Simulation summary

* monoclinic HfO2 [P21/c], S on O's site next to Sc on Hf's site, charge 0, spin 1/2, on the O site with 3 Hf at a mean 2.08 Å, about C1 symmetry, nucleus: Sc with 6 O at 2.06 to 2.39 Å and 1 S at 2.41 Å, part of the defect, 2.41 Å from the atom with the most spin: PBEsol on HSE06 geometries (remark: transition-metal guests' couplings missed their lab check; this charge is never the stable one) isotropic ⁴⁵Sc hyperfine coupling a 10.9 MHz, axial ⁴⁵Sc hyperfine coupling b (A∥ = a + 2b) 4.97 MHz
* gallium mononitride, Sc(Ga)–N(i) center, charge 0, spin 1/2, about C1 symmetry, nucleus: Sc with 5 N at 2.01 to 2.16 Å, part of the defect, 2.01 Å from the atom with the most spin: DD-PBE0 on HSE06 geometries (remark: transition-metal guests' couplings missed their lab check) isotropic ⁴⁵Sc hyperfine coupling a -10.9 MHz, axial ⁴⁵Sc hyperfine coupling b (A∥ = a + 2b) 2.88 MHz
* HfZrO4 [Pc], Sc on Hf's site next to W on Hf's site, polar orthorhombic phase, Hf and Zr in alternate (001) planes, charge 0, spin 1/2, about C1 symmetry, nucleus: Sc with 7 O at 2.06 to 2.49 Å, part of the defect, 3.57 Å from the atom with the most spin: PBEsol on HSE06 geometries (remark: transition-metal guests' couplings missed their lab check) isotropic ⁴⁵Sc hyperfine coupling a -0.56 MHz, axial ⁴⁵Sc hyperfine coupling b (A∥ = a + 2b) 0.34 MHz